Simulation summary

We ran HSE06 on orthorhombic SrNdAlO4 [Cmcm] and found that its formation enthalpy is -3.23 eV per atom.
When monoclinic Cu8Ga7AsO16 [C2/m] is calculated with r²SCANh, the formation enthalpy is -1.41 eV per atom.
We ran HSE06 on tetragonal Ba3Lu2O6 [I4/mmm] and found that its formation enthalpy is -3.06 eV per atom.
We ran r²SCAN on Mg2ZnO3 [Immm] and found that its formation enthalpy is -2.50 eV per atom.